## tetragonal Rb$_{2}$PBr$_{5}$ (space group I4mm, tetragonal)
GGA-PBEsol results
electron band mass: 0.60 m₀

## hexagonal TiRu$_{3}$ (space group P6$_{3}$/mmc, hexagonal)
r²SCAN results
V/N: 14.0 Å^3/atom